Calculated properties

According to r²SCAN, Cu substituting for Si at the coincidence interface of Si-terminated NiSi2(111) with N-terminated TiN(111) (most stable site, one solute atom per 0.88 nm², matched at 7:12 surface cells, rotated by 10.9°, TiN strained by -2.8% and -2.8%) (remark: an idealized interface, with no sites tried inside the TiN) has a nearest Ni neighbour distance from the Cu solute of 2.34 angstrom, a nearest Si neighbour distance from the Cu solute of 2.36 angstrom, a nearest N neighbour distance from the Cu solute of 3.09 angstrom, a Cu solute charge from Bader analysis of -0.06 e and a V_Vor(Cu solute) of 13.5 Å^3.